First-principles data

1. CH2CHCH2* → CH2CCH2* + H* on Ir(111): r2SCAN+rVV10//rev-vdW-DF2 (remark: not checked against measurements) ΔE of reaction with adsorbates at infinite separation -0.11 eV
2. Me-amd adsorbed on Al/Ni-terminated NiAl(110) precovered with 4.3 CN per nm², 0.94 nm² cell, Me-amd: N,N'-dimethylacetamidinate: rev-vdW-DF2 (remark: the layer rearranges into a higher form than its reference, and a lower one may exist; the search may have missed a lower arrangement of the layer) d(N_ads–Al_surf), shortest 1.95 Å, longest C-N bond length in the adsorbate 1.47 Å, C-C bond length of the adsorbed species 1.51 Å
3. amorphous SiO2 with 4.1 OH per nm², reaction O-H* + HfCl4 → O-HfCl3* + HCl at a full inhibitor layer of pivalic acid (bound by tBuCOOH + OH* → C5H9O2* + H2O; 2.8 per nm²), less one molecule per cell,, 1.45 nm² cell, gas at 10 Pa: transition-state theory on rev-vdW-DF2//r2SCAN+rVV10 (remark: not checked against measurements; one patch of a glass that a learned potential made; the slab has a lower form; with estimated vibrations) Arrhenius activation energy of the surface reaction starting from the adsorbed state at 250 °C 0.55 eV, log k (base 10, k in s⁻¹) for the surface reaction from the adsorbed state at 250 °C 7.8, common logarithm of the rate coefficient for the reverse process (per second) at 250 °C 10.2, −kB d ln k_des/d(1/T) of the gaseous product at 250 °C 0.32 eV, log10(k_des/s⁻¹) of the gaseous product at 250 °C 12.5, log10 γ (γ = reaction probability per collision) at 250 °C -0.5
4. interstitial H in amorphous Sn-Zn-O with an Sn/Zn atomic ratio of 1/1, charge state 0, H bonded to Zn (1.69 Å), closest O 2.32 Å away from H: r²SCAN (remark: a learned potential made the glass) QB(H) -0.14 e
5. clean (110)-oriented RuAl surface, surface Ru atom (bonded to 6 Al and 4 Ru, and to O of the adsorbate; 0.1 Å above the adsorbate-free surface's top heavy atom) beside intact adsorbed N2O, adsorbed at an areal density of 1.00/nm²: r2SCAN ΔSCF on r2SCAN+rVV10 geometries (remark: its lab check passed, but had no case like this; at best metastable, as a reacted form is lower) Ru 3d5/2 BE shift from the substrate signal 0.39 eV, ΔBE_initial(Ru 3d5/2) vs. substrate peak 0.50 eV, final-state (screening) contribution to the Ru 3d5/2 binding energy shift from the substrate line -0.11 eV
6. antipolar orthorhombic Pbca Hf0.5Zr0.5O2 with a gallium cation fraction of 6.25% and a compensating oxygen-vacancy concentration of 1.56% of O sites, εxx = εyy = +3% referred to the polar phase's (111) plane, this phase's own lowest-energy orientation, one SQS realization, Hf15Zr15Ga2O63: r2SCAN+rVV10 (remark: not checked against measurements) E − E(monoclinic film) 40.3 meV per formula unit
7. vacuum-separated ZrO2 (110) slab containing 8 cation planes and constructed from the tetragonal structure (space group P42/nmc), 3.6 x 3.6 x 5.2 Å reference cell for hkl, uncovered surfaces: r2SCAN on r2SCAN+rVV10 geometries (remark: not checked against measurements; it may have no barrier to the lower form; only metastable) surface energy (mean of both faces) 1.8 J/m^2, relative energy with the bulk monoclinic (P21/c) phase set to zero 445.8 meV per cation, abs. face-to-face vacuum-level offset 0.02 eV
8. the Rh adatom on Rh/Si-terminated MnP-type RhSi(101), top atoms shifted to the lowest form found in the cut's own cell: r²SCAN (remark: this method missed its lab check on pure metals' adatoms; uses lower magnetic states in which it wasn't relaxed) barrier height for migration along the [010] direction 1.27 eV, activation energy for diffusion along [010] (formation + migration), stoichiometric crystal at 300 °C 2.45 eV, activation energy for migration across [010] 1.44 eV, Ea of diffusion ⊥ [010], formation energy included, stoichiometric crystal at 300 °C 2.63 eV